Calculated properties

crystal & theory & result \\
\hline
cubic SrO(100)/rhombohedral Bi2Te2Se(0001) interface & r2SCAN+rVV10 with HSE06 band edges & valence band lineup (SrO measured from Bi2Te2Se) -0.0120 eV; conduction band lineup (SrO measured from Bi2Te2Se) 4.47 eV \\
zinc-blende AlSb(110)/tetragonal GeO2(110) interface & r2SCAN+rVV10 with HSE06 band edges & valence band lineup (AlSb measured from GeO2) 3.28 eV; conduction band lineup (AlSb measured from GeO2) 1.08 eV \\